Computed values

Q: What does B3LYP-D4/C-PCM with 12 explicit outer waters give for [Hg(OH)3]− in water (T-shaped, singlet)?
A: The Hg–O(H) bond length (avg.) is 2.243 Å, the average number of hydrogen bonds donated to outer-sphere water molecules is 3 and the mean count of accepted hydrogen bonds from outer-sphere water is 6.5.